First-principles data

## MnPtPd2 (P4/mmm)
DFT-r2SCAN results
net moment: 1.24 μB/atom

## cubic TiCoCu4 (F-43m, cubic), constrained to the ZrCoCu4 lattice
MS1 results
net moment: 0.19 μB/atom

## rhombohedral CdGd3O (R-3m, rhombohedral)
LDA+U+SOC results
net moment: 0.00 μB/atom

## tetragonal Fe2Rh5Pt (I4/mmm, tetragonal), +1.5% (001) biaxial strain
DFT-r2SCAN results
net moment: 1.05 μB/atom

## tetragonal Sc2IrCo (I41/amd, tetragonal)
DFT-r2SCAN results
net moment: 0.08 μB/atom

## cubic Co3Ga (Fm-3m, cubic)
OFR2 results
net moment: 1.05 μB/atom

## tetragonal PtNi6Cu (P4/mmm, tetragonal)
DFT-PBEsol results
net moment: 0.46 μB/atom

## tetragonal Ti8CoPd3 (P4/mmm, tetragonal), +1% (110) biaxial strain
DFT-PBEsol results
net moment: 0.03 μB/atom

## PuGa2 (P6/mmm)
PBEsol+SOC results
net moment: 1.64 μB/atom

## Co4Ni3Ga (I4/mmm), on the lattice of Pt4Ni3Ga
DFT-PBEsol results
net moment: 1.03 μB/atom

## tetragonal LaCoGe (P4/nmm, tetragonal), AFM stacking of FM (001) layers
DFT-PBEsol results
net moment: 0.00 μB/atom

## tetragonal Ir2CoPt (P4mm, tetragonal), 90° spin spiral
rVV10 results
net moment: 0.00 μB/atom

## tetragonal TiCo (P4/mmm, tetragonal), constrained to the TiIr lattice
DFT-HSE06 results
remark: doubtful
net moment: 0.40 μB/atom

## orthorhombic Ca2CoCuN2 (Pmmm, orthorhombic)
vdW-DF2 results
net moment: 0.00 μB/atom

## orthorhombic Co7Ni5 (Pmm2, orthorhombic), ε_[001] = +2%, uniaxial
DFT-PBEsol results
net moment: 1.22 μB/atom

## orthorhombic ZrCuAl (Imma, orthorhombic), constrained to the TiCuAl lattice
DFT-r2SCAN results
remark: doubtful
net moment: 0.32 μB/atom

## tetragonal TaCr4Al3 (P4/mmm, tetragonal)
DFT-PBEsol results
net moment: 1.06 μB/atom

## trigonal Sr3HfTiMnO9 (P3m1, trigonal), constrained to the Ba3HfTiMnO9 lattice
DFT-HSE06 results
net moment: 0.20 μB/atom

## monoclinic Pt2FeNi2Si2 (C2/m, monoclinic), 120° spin spiral
DFT-r2SCAN results
net moment: 0.00 μB/atom

## tetragonal TiMoHfO9 (P4mm, tetragonal), constrained to the TiMoIrO9 lattice
DFT-HSE06 results
remark: doubtful: it relaxed to a cell whose proportions differ from the given one's by over 8%
net moment: 0.33 μB/atom

## tetragonal Sr2Fe2OSe2F2 (I4/mmm, tetragonal), in the ferromagnetic phase
DFT-HSE06 results
net moment: 0.89 μB/atom

## cubic Np3Tl (Pm-3m, cubic)
HISS results
net moment: 3.59 μB/atom

## monoclinic Gd4PdO7 (C2/m, monoclinic)
DFT-PBEsol results
net moment: 2.33 μB/atom

## CaLaMn4As4 (P4/mmm)
DFT-r2SCAN results
net moment: 1.57 μB/atom